Calculated properties

r²SCAN+rVV10 predicts that a gain peak (mostly the antisymmetric N-C stretch of CH3 bonded to N; the lower in wavenumber of 2 such) in the infrared difference spectrum (after less before, reacting groups only, field normal to the surface, 20 cm-1 line width) of the step O-H* + HfCp(NMe2)3 → O-Hf(NMe2)3* + CpH on α-cristobalite SiO2(101) with 4.9 single silanols per nm² (1.6 nm² cell) (remark: such values missed their lab check in r2SCAN+rVV10; the product may have lower forms) has a harmonic vibrational frequency of 1123 1/cm.
RPBE at r²SCAN's lattice gives P on Si's site next to interstitial O in β-Si3N4 (P63/m) (charge 0, Cs symmetry, local vibrational mode: the 2nd highest of 3, mostly of atoms other than the defect's P and O, in a phonon gap) (remark: its lab check passed, but had no case like this) a harmonic frequency of 828 1/cm.